Simulation summary

crystal, space group, case, method, result
Ag2KS4Sb, "I-42m, #121", -, DFT-r2SCAN, calculated band-gap energy 0.72 eV
C5Zn, "P-3m1, #164", -, r2SCAN+rVV10, flat-surface solar absorptance 61 %; quasi-static Q_LSPR (−ε1/ε2) at 633 nm 0.00; reflectance at 633 nm 30 %
F2OSn2, "C2/m, #12", -, "r2SCAN with independent particles and HSE06's gap, at 589 nm", Δn at 589 nm (for hν < direct Eg) 0.211; n at 589 nm (for ħω < direct Eg) 2.15
KLaO3Pd, "C2/m, #12", temperature: 300, Boltzmann equation in r2SCAN, "κl,avg (300 K, phonon BTE, r2SCAN) 3.66 W/mK"
Li3AgTe4, Pnma, -, r2SCAN+rVV10, formation energy from the elements -0.64 eV atom⁻¹
Cl4ISc, "C2/c, #15", -, r2SCAN+rVV10, density ρ 2.89 g/cm³; decomposition energy ΔEd (compound minus competing phases) 41 meV per atom; cohesion energy 3.54 eV atom⁻¹
Cs2F2HgI2, "I4/mmm, #139", -, r2SCAN+rVV10, V/N 31.5 Å^3/atom
AlLi2Pt, "F-43m, #216", -, DFT-r2SCAN, formation energy from the elements -0.73 eV atom⁻¹